Calculated properties

Ge3 N8 Si3 [No. 5], +2.4% uniaxial strain along [100]
functional: GGA-PBE
tension-positive uniaxial stress: 7.970 GPa

Al1 Au2 Mg1 [No. 194], -1% uniaxial strain along [0001]
functional: GGA-PBE
tension-positive uniaxial stress: -1.511 GPa

Ga1 In5 P6 [No. 6], -4.5% uniaxial strain along [010], other dimensions held
functional: LDA
tension-positive uniaxial stress: -6.287 GPa

Pb4SSe3 [P4/mmm], -4.5% uniaxial strain along [001]
functional: r²SCAN
tension-positive uniaxial stress: -7.797 GPa